DFT results

compound; symmetry; case; functional; remark; result
elemental silicon; -; substitutional iron dopant, lowest formation energy configuration for each q; DFT-HSE06; -; "relaxation volume (charge -1, Fermi level at the valence band top) 3.2 Å³; relaxation volume (charge -1, Fermi level at the conduction band bottom) 6.1 Å³; slope of the formation energy with tensile biaxial strain in the (001) plane (charge -1, Fermi level at the valence band top) -25 meV/%; slope of the formation energy with tensile strain under uniaxial stress along [110] (charge -1, Fermi level at the valence band top) -12 meV/%"
Ru atom inserted into amorphous Ta4N5; -; largest interstitial voids as initial sites, relaxed, arithmetic mean over sites; RPBE on r2SCAN geometries; "not checked against measurements; a learned potential made the glass; the glass settled further at some sites"; solution energy (against bulk Ru) 1.11 eV
rutile TiO2 with 4 Ge for Ti in 8 formula units; -; one quasi-random cell, stress-free; HSE06 on r2SCAN+rVV10 geometries; not checked against measurements; energy relative to 0.5 rutile TiO2 + 0.5 rutile GeO2 72.5 meV per formula unit
alpha-aluminium oxide; -; cobalt interstitial, net magnetization 2 μB (q = +3), 3 μB (q = +2), metastable geometry for q = +3; DFT-r2SCAN; "a lower electronic state was found; such values missed their lab check"; "relaxation energy (charge +3, from the geometry of charge +2) 1.16 eV; Huang Rhys factor (charge +3, from the geometry of charge +2) 15; effective phonon energy (charge +3, along the +3/+2 configuration coordinate) 70 meV; relaxation energy (charge +2, from the geometry of charge +3) 1.34 eV; Huang Rhys factor (charge +2, from the geometry of charge +3) 17; effective phonon energy (charge +2, along the +3/+2 configuration coordinate) 73 meV"
one V atom on free-standing pristine monolayer 1H-WS2; -; -; HSE06+rVV10 on r2SCAN+rVV10 geometries; the same calculation in r2SCAN+rVV10 missed its lab check; energy relative to the free atom (at the transition state for passing through) 1.73 eV
perovskite-phase SrTiO3 with Ba occupying 1 of the Sr sites in 4 formula units; -; (001) film clamped to the lattice of SrMoO3, space group Pmm2; r2SCAN+rVV10; "not checked against measurements; for one orientation of the dopants"; "mean bond length of Ba 2.806 Å; shortest bond of Ba 2.741 Å; effective coordination number of Ba 11.9; largest displacement of Ba from its ideal site 0.08 Å; mean bond length of Sr 2.769 Å; shortest bond of Sr 2.677 Å"
InGaZnO4; P2/m; Sn on In's site next to a vacancy of Ga, Ga and Zn ordered in rows, charge -2, on the In site with 6 O at 2.17 to 2.23 Å, atom: O with 1 Ga at 1.81 Å and 2 Zn at 1.89 to 2.00 Å, 2.2 Å from the defect; DFT-r2SCAN; -; "Bader charge of O (ground state) -1.27 e; change in the Bader charge of O (from the perfect crystal) 0.03 e"
CO2 on (010)-oriented NiSi with a mixed Ni/Si terminating layer (crystal axes chosen so that b < a < c); -; -; rev-vdW-DF2; this method missed its lab check on binding energies; "harmonic free energy of adsorption at 10 Pa (200 °C) 0.12 eV; harmonic free energy of adsorption at 10 Pa (300 °C) 0.36 eV; harmonic free energy of adsorption at 10 Pa (400 °C) 0.59 eV"